{"compound": "TiZrGe", "space_group": "Ima2", "system": "constrained to the TiNbGe lattice", "method": "r2SCAN", "nearest-neighbor distance averaged over all atoms [Å]": 2.633, "average Zr-site bond length (5 nearest neighbors) [Å]": 2.699}
{"compound": "CdHg2S2Se", "space_group": "R3m", "method": "Stillinger-Weber (force field)", "elastic stiffness c44 [GPa]": 23.92, "isotropic Poisson ratio (VRH)": 0.313, "longitudinal sound velocity v_l (polycrystalline) [km s⁻¹]": 3.734, "transverse wave speed c_T in a polycrystalline solid [km s⁻¹]": 1.950, "Debye temperature from elastic constants [K]": 219.4}
{"compound": "Ca4AsSbO", "space_group": "I4mm", "system": "(100) plane strained biaxially by -0.8%", "method": "PBEsol", "remark": "without LO-TO splitting", "maximum zone-center phonon frequency (no LO-TO splitting) [cm-1]": 403}
{"compound": "Sc2GaN3", "space_group": "P21/m", "method": "r2SCAN", "bulk modulus B_0 [GPa]": 215}